Crystal & Symmetry & Case & Method & Result \\
\hline
Zr2Ni2InBi & I-42d & at 600 K & r²SCAN & lattice thermal conductivity 4.9 W/(m K); isotopically pure lattice thermal conductivity 4.9 W/(m K); lattice thermal conductivity in 100 nm grains 3.5 W/(m K); lattice thermal diffusivity 2.3 mm²/s; isochoric heat capacity 2.08 MJ/(m³ K); heat capacity weighted anharmonic linewidth percent of frequency 1.4 \\
CrF$_{2}$MgO$_{8}$P$_{2}$V & P$\bar{1}$ & at 600 kelvin & r2SCAN+U & lattice thermal conductivity 3.9 W/(m K); isotopically pure lattice thermal conductivity 4.0 W/(m K); lattice thermal conductivity in 100 nm grains 3.5 W/(m K); lattice thermal diffusivity 1.3 mm²/s; isochoric heat capacity 3.12 MJ/(m³ K); heat capacity weighted anharmonic linewidth percent of frequency 3.5 \\
Ba$_{2}$GaGeN & P2$_{1}$/m & at 600 kelvin & r2SCAN+rVV10 & lattice thermal conductivity 1.4 W/(m K); isotopically pure lattice thermal conductivity 1.4 W/(m K); lattice thermal conductivity in 100 nm grains 1.1 W/(m K); lattice thermal diffusivity 0.91 mm²/s; isochoric heat capacity 1.53 MJ/(m³ K); heat capacity weighted anharmonic linewidth percent of frequency 5.1 \\
AsCdK & P4/nmm & at 300 kelvin & r2SCAN+rVV10 & lattice thermal conductivity 2.1 W/(m K); isotopically pure lattice thermal conductivity 2.1 W/(m K); lattice thermal conductivity in 100 nm grains 1.5 W/(m K); lattice thermal diffusivity 1.4 mm²/s; isochoric heat capacity 1.50 MJ/(m³ K); heat capacity weighted anharmonic linewidth percent of frequency 2.8 \\
SrIn2O4 & Fd-3m & at 600 K & r²SCAN & lattice thermal conductivity 4.7 W/(m K); isotopically pure lattice thermal conductivity 4.7 W/(m K); lattice thermal conductivity in 100 nm grains 3.3 W/(m K); lattice thermal diffusivity 1.8 mm²/s; isochoric heat capacity 2.59 MJ/(m³ K); heat capacity weighted anharmonic linewidth percent of frequency 4.8 \\
AlB$_{3}$O$_{7}$Sr & Cmme & at 300 kelvin & r²SCAN & lattice thermal conductivity (a) 12 W/(m K); lattice thermal conductivity (b) 12 W/(m K); lattice thermal conductivity (c) 12 W/(m K) \\
Ca$_{3}$I$_{3}$P & I4$_{1}$32 & at 600 kelvin & r2SCAN+rVV10 & lattice thermal conductivity 0.73 W/(m K); isotopically pure lattice thermal conductivity 0.78 W/(m K); lattice thermal conductivity in 100 nm grains 0.60 W/(m K); lattice thermal diffusivity 0.59 mm²/s; isochoric heat capacity 1.24 MJ/(m³ K); heat capacity weighted anharmonic linewidth percent of frequency 4.5 \\
As$_{2}$Ba$_{2}$Mn & Ibam & at 300 kelvin & r2SCAN+rVV10 & lattice thermal conductivity (a) 1.7 W/(m K); lattice thermal conductivity (b) 1.4 W/(m K); lattice thermal conductivity (c) 2.5 W/(m K) \\